crystal & system & theory & remark & ¹¹⁵In C_Q [MHz] \\
\hline
amorphous InGaZnO4 of low density (5.53 g/cm³) & In atom (bonded to 5 O and 1 H; to 5 O without the defect; 2.04 Å from the defect) at interstitial H (charge -1; as H on metal; nearest metals In at 1.9 Å, In at 2.0 Å, In at 3.6 Å, In at 3.7 Å and In at 3.7 Å) & HSE06 on r²SCAN geometries & such values missed their lab check, which had only other elements; a learned potential made the glass; usually not the lowest form at this charge & -216 \\